{"compound": "NaCl-type YS", "method": "HSE06", "N(E) within ~0.2 eV of E_F [states/eV per atom]": 0.395, "Fermi-surface average of v_F [10⁵ m/s]": 10.06}